{"formula": "Rb2Ce2USe6", "sg": "#12", "xc": "r2SCAN+rVV10", "volume [Å³/atom]": 35.0}
{"formula": "Hf6RuSb2", "sg": "P-62m", "xc": "r²SCAN", "volume [Å³/atom]": 21.0}